Calculated properties

Crystal & Symmetry & Case & Functional & Remark & Result \\
\hline
RuBC & Amm2 & - & r2SCAN & doubtful: the cell and its end members may not have kept one structure & ΔE_mix vs. Pmmn RuB₂ and Pmmn RuC₂ 87.87 meV per atom \\
Ta2Al & - & (101) film, about 10 Å thick, with Co for the outermost Al & PBEsol & - & density of states N(E) averaged over approximately E_F ± 0.2 eV 0.993 states/eV per atom \\